Computed values

MACE-MPA-0 (machine-learned potential) predicts that MgHgZn$_{2}$S$_{4}$ (Cm, no. 8) has a mean atomic volume of 22.6 Å³ per atom. r2SCAN meta-GGA gives the (100) surface plane of YNbIr$_{2}$Sb$_{2}$ (Pmn2$_{1}$, no. 31) (8.9 Å film) a VBM depth below vacuum of 4.04 eV. PET-OMat-S (machine-learned potential) predicts that VCr$_{2}$Mn (I4/mmm, no. 139) (remark: without LO-TO splitting) has a maximum zone-center phonon frequency (no LO-TO splitting) of 343 cm-1. r2SCAN meta-GGA predicts that the (100) surface of Hf2WGa2 (P4/mbm) (3.4 Å film) has a surface energy of 2.46 J/m². DFT (PBEsol) gives the (11-20) surface of Mg4Au3Cu (R-3m) (11.4 Å film) an electron work function of 4.07 eV. DFT (PBEsol) gives CaLa (P4/nmm, no. 129) a formation energy per atom of 0.03 eV/atom. r²SCAN-L gives Hf2VPtN (P4/mmm) an electronic density of states near the Fermi level (within about 0.4 eV) of 0.721 states/eV per atom. r2SCAN meta-GGA predicts that SbNO (Cc, no. 9) has a mean atomic volume of 20.1 Å³ per atom. PET-OMat-S (machine-learned potential) predicts that Pt$_{2}$Ni$_{3}$Cu$_{2}$Al$_{7}$ (Amm2, no. 38) has a formation energy per atom of -0.61 eV/atom. evGW0@r²SCAN predicts that Sr$_{3}$Ta$_{2}$O$_{8}$ (R-3m, no. 166) has a 50th-percentile optical transition energy of 10.77 eV. r2SCAN meta-GGA predicts that the (010) surface plane of anticotunnite lithia (9.3 Å film) has a surface energy of 0.93 J/m². HSE06 hybrid DFT predicts that the (100) surface plane of Mg$_{2}$C$_{3}$ (dimagnesium tricarbide) (C2/m, no. 12) (14.0 Å film) has a theoretical min. direct gap of 1.937 eV. r²SCAN+rVV10 predicts that Pt4Ni3PdAu4Ga4 (I4mm) has an electronic density of states near the Fermi level (within about 0.4 eV) of 0.337 states/eV per atom. HSE06 hybrid DFT gives the (11-20) surface of Ba4Rh2AuZn (P-6m2) (6.8 Å film) (remark: doubtful: it includes the strain energy of another functional's geometry) a surface energy of 0.49 J/m². r2SCAN meta-GGA gives the (110) surface plane of Ti$_{2}$TaRh$_{3}$ (P4/mmm, no. 123) (4.1 Å film) a nearest-neighbor distance averaged over all atoms of 2.576 Å, a z$_{max}$ − z$_{min}$ of the slab's atomic positions of 2.198 Å and a shortest interatomic distance d$_{min}$ of 2.529 Å. HSE12s gives Sr$_{4}$Pt$_{2}$Cu$_{6}$PbAs$_{7}$ (C2, no. 5) (close pair) an electronic density of states near the Fermi level (within about 0.4 eV) of 0.322 states/eV per atom.